A Mn substitutional on B in zinc-blende BN (charge 0, spin 2, about D2d symmetry, nucleus: B with 4 N at 1.54 to 1.58 Å, 2.6 Å from the atom with the most spin, mean of 8 alike) was studied in DFT-HSE06 (remark: the ground state is unsure; in a test radical the isotropic part was over 25% off the all-electron value), where its principal ¹¹B hyperfine value (smallest in size) equals 2.00 MHz, its principal ¹¹B hyperfine value (middle in size) equals 2.24 MHz, its principal ¹¹B hyperfine value (largest in size) equals 6.24 MHz and its core-polarization part of the isotropic ¹¹B hyperfine coupling equals -0.13 MHz.